Simulation summary

With PBEsol, we obtain for the (10-10) surface plane of Hf2ZnC (hafnium zinc carbide) (P63/mmc, #194) (14.0 Å film) a work function of 3.98 eV.

With PBEsol+DMFT, we obtain for inverse Heusler Mn2CoGa a largest lasting moment of a d shell in the paramagnet of 2.585 μB and a largest instantaneous moment of a d shell of 2.983 μB.

Calculations on a neutral H interstitial (H_i) in Cs2ZnF5 (cesium zinc fluoride) (P4/mmm, #123) (32-atom cell, from the pure elements) with HSE06 (remark: doubtful: it includes the strain energy of another functional's geometry) yield a formation energy of -4.10 eV.

Calculations on scheelite LuVO4 with HLE17 yield a calculated widest gap near the Fermi level of 2.610 eV and a calculated gap between filled and empty levels of 2.610 eV. Experimentally, LuVO4 (I41/amd) has a band gap of 3.8 eV (single crystal).

With LDA, we obtain for BaV3O8 (P21/m) a largest spin moment on one atom of 0.760 μB.

Calculations on a neutral Nb-on-Ta antisite (next to 4 Au, 4 Nb and 6 Ta) in Ta3Nb2Au (P4/mmm) (24-atom cell) with HISS yield a density of states within about 0.4 eV of the Fermi level of 0.768 states/eV per atom.

Calculations on Sr2Cu3Al6 intermetallic (P-62m, #189) with PBEsol yield a lowest optical phonon at the zone centre (negative if imaginary) of 97.97 cm⁻¹.

Calculations on HgPbSn4TeSSe4 (Cmmm) with r²SCAN-L yield a density of states within about 0.4 eV of the Fermi level of 0.251 states/eV per atom.

Calculations on Ni6AuAg3In2 intermetallic (P3m1, #156) with LAK (remark: doubtful: it includes the strain energy of another functional's geometry) yield a formation energy of 0.20 eV per atom.

With HSE06, we obtain for the (1 1 0) surface plane of MnCo4 intermetallic (I4/m, #87) (7.7 Å film) a density of states within about 0.2 eV of the Fermi level of 0.264 states/eV per atom, a spin polarisation near the Fermi level of -9.54 % and a largest spin moment on one atom of 3.925 μB.

With PBEsol, we obtain for Mo substituting for Ti in Ti2GaC MAX phase (P63/mmc) (1 in 16) a density of states within about 0.4 eV of the Fermi level of 0.379 states/eV per atom.

With PBEsol, we obtain for a neutral H interstitial (H_i) in Mg2ScPd3 intermetallic (P4/mmm, #123) (24-atom cell, from the pure elements) a formation energy of -0.26 eV.

Calculations on a Bi substitutional on Sb (Bi_Sb) in ordered In0.2Al0.8P0.2Sb0.8 (I-4, #82) (1 in 12) with r2SCAN yield a calculated widest gap near the Fermi level of 1.485 eV and a calculated gap between filled and empty levels of 1.485 eV.

With HSE06, we obtain for a (100) film of TaWMo (about 13 Å thick, with Co for the outermost Mo) a calculated band gap of 0.00 eV.

With MACE-MPA-0 (machine-learned potential), we obtain for a neutral B interstitial (B_i) in AuAg4In7 intermetallic (Amm2, #38) (24-atom cell, from the pure elements) a formation energy of 2.00 eV.

With r²SCAN+rVV10, we obtain for a Mn substitutional on Cr (Mn_Cr) in TaNb2CrN2 (tantalum niobium chromium nitride) (P4/nmm, #129) (1 in 8) a density of states within about 0.4 eV of the Fermi level of 0.495 states/eV per atom.